Calculated properties

compound; symmetry; functional; result
rhombohedral Al6CaH12O28S4; R-3m; r2SCAN+rVV10; "magnitude of e²qQ/h at the Al site 9.00 MHz; highest-frequency Al NQR line 2.70 MHz"
tetragonal GeSbZr; P4/nmm; r2SCAN meta-GGA; "magnitude of e²qQ/h at the Ge site 81.9 MHz; highest-frequency Ge NQR line 13.6 MHz; electric field gradient (EFG) V_zz at antimony nuclei 6.86 ×10²¹ V/m²; asymmetry parameter of the electric field gradient at Sb 0.00; magnitude of e²qQ/h at the Sb site 90.0 MHz; highest-frequency Sb NQR line 27.0 MHz"
NaBiGeCl6; P42nm; r2SCAN+rVV10; "magnitude of e²qQ/h at the Bi site 56.9 MHz; highest-frequency Bi NQR line 9.23 MHz; electric field gradient (EFG) V_zz at germanium nuclei -1.19 ×10²¹ V/m²; asymmetry parameter of the electric field gradient at Ge 0.23; magnitude of e²qQ/h at the Ge site 5.66 MHz; highest-frequency Ge NQR line 0.939 MHz"
orthorhombic BiMgPSr2; Cmc2_1; r2SCAN+rVV10; "magnitude of e²qQ/h at the Bi site 193 MHz; highest-frequency Bi NQR line 30.2 MHz; electric field gradient (EFG) V_zz at phosphorus nuclei 3.04 ×10²¹ V/m²; asymmetry parameter of the electric field gradient at P 0.06"
triclinic C14H9ClN4O5S; P-1; r2SCAN+rVV10; "magnitude of e²qQ/h at the Cl site 74.3 MHz; highest-frequency Cl NQR line 37.3 MHz"
monoclinic In2La2Zn3; C2/m; r2SCAN meta-GGA; "magnitude of e²qQ/h at the In site 272 MHz; highest-frequency In NQR line 44.3 MHz"
tetragonal B2NRh2Sr; I4/mmm; r2SCAN meta-GGA; "magnitude of e²qQ/h at the N site 0.408 MHz; highest-frequency N NQR line 0.306 MHz"
hexagonal CuPd2Zn3Zr3; P-62m; r2SCAN meta-GGA; "magnitude of e²qQ/h at the Pd site 223 MHz; highest-frequency Pd NQR line 66.8 MHz; electric field gradient (EFG) V_zz at copper nuclei 1.20 ×10²¹ V/m²; asymmetry parameter of the electric field gradient at Cu 0.00; magnitude of e²qQ/h at the Cu site 6.39 MHz; highest-frequency Cu NQR line 3.19 MHz"
monoclinic Mn4MoV; C2; r2SCAN meta-GGA; "magnitude of e²qQ/h at the Mo site 0.941 MHz; highest-frequency Mo NQR line 0.259 MHz"
tetragonal HfNbTaTi; P4mm; r2SCAN meta-GGA; "magnitude of e²qQ/h at the Ti site 2.50 MHz; highest-frequency Ti NQR line 0.536 MHz; electric field gradient (EFG) V_zz at tantalum nuclei 3.69 ×10²¹ V/m²; asymmetry parameter of the electric field gradient at Ta 0.00; magnitude of e²qQ/h at the Ta site 283 MHz; highest-frequency Ta NQR line 60.6 MHz"
RbLiTb2S4; Cmcm; r2SCAN meta-GGA; "magnitude of e²qQ/h at the Li site 0.075 MHz; highest-frequency Li NQR line 0.038 MHz"
orthorhombic AlInSe3; Cmc2_1; r2SCAN+rVV10; "magnitude of e²qQ/h at the Al site 4.34 MHz; highest-frequency Al NQR line 1.22 MHz"